DFT results

Ac3Cu4Si4 in Immm was studied in GGA-PBEsol, where its net magnetization equals 0.00 μB/atom.
Within r²SCAN, scandium carbodiimide in R-3c, rhombohedral is found to have a net magnetization of 0.00 μB/atom.
Tl4Y7UCl28 in P1, triclinic was studied in r2SCAN+rVV10 (remark: the magnetic order is undecided), where its net magnetization equals 0.07 μB/atom.
NiB2 in Pmmn was studied in DFT-LDA, where its net magnetization equals 0.00 μB/atom.